| Formula | Space group | Theory | Result |
|---|---|---|---|
| GaSr2Ba | I4/mmm | r2SCAN | shear modulus G 11.0 GPa; modulus of elasticity 26.9 GPa; Poisson's ratio σ 0.23; theoretical density 3.58 g/cm^3; hydrostatic bulk modulus 16.4 GPa; universal anisotropy index A^U 0.21 |
| EuIr4B4 | P42/n | r2SCAN | Eu 5d contribution to N(EF) in states per eV per Eu atom 0.35; Eu 4f contribution to N(EF) in states per eV per Eu atom 1.70; Ir 5d contribution to N(EF) in states per eV per Ir atom 0.66; B 2p contribution to N(EF) in states per eV per B atom 0.16 |
| Pt2Rh9Fe | P4/mmm | r2SCAN | C11 396 GPa; C12 209 GPa; C13 199 GPa; C33 392 GPa; C44 164 GPa; C66 173 GPa |
| Pd2ZrLa | P4/mmm | r2SCAN | mean Bader basin volume V_Bader of La 23.1 Å3; mean Bader basin volume V_Bader of Zr 14.0 Å3; mean Bader basin volume V_Bader of Pd 24.5 Å3 |